Computed values

GeSi5C6 [P3m1]
functional: r²SCAN+SOC
directionally averaged hole effective mass (harmonic mean): 0.589 m_0

NbGe2Sb [R3m]
functional: PET-OMat-S (machine-learned potential)
remark: doubtful: it relaxed to a cell whose proportions differ from the given one's by over 8%
min. optical phonon freq. at Γ (imag. as negative): 74.03 1/cm